{"compound": "W2Mo2C3O2", "space_group": "R-3m", "method": "DFT-r2SCAN", "density [g/cm³]": 10.63, "energy above competing phases [meV/atom]": 35, "cohesive energy [eV/atom]": 6.97, "states at Fermi level [per eV per atom]": 0.12}
{"compound": "Li7YZr2N6", "space_group": "P-31m", "method": "DFT-r2SCAN", "density [g/cm³]": 4.19, "energy above competing phases [meV/atom]": 62, "cohesive energy [eV/atom]": 4.57}
{"compound": "CsVN2", "space_group": "Fd-3m", "method": "r2SCAN+rVV10", "density [g/cm³]": 4.94, "energy above competing phases [meV/atom]": -198, "cohesive energy [eV/atom]": 4.85}
{"compound": "ordered Cs2Mg1.5Cd1.5Te4", "space_group": "I222", "method": "r2SCAN+rVV10", "density [g/cm³]": 4.82, "energy above competing phases [meV/atom]": 0, "cohesive energy [eV/atom]": 2.86}